Simulation summary

compound  system  method  remark  ∂E^f/∂ε_biax, (001) plane, tensile ε > 0, q = +1, E_F = VBM [meV/%]  linear coefficient of E_f(ε) for uniaxial stress in the [100] direction, ε > 0 in tension, charge state +1, ε_F at the VBM [meV/%]
m-HfO2  (Si_Hf–Si_Hf) defect complex, ground-state configuration in each charge state  DD-r2SCAN  the supercell may bias an open shell's anisotropy; not checked against measurements  146  0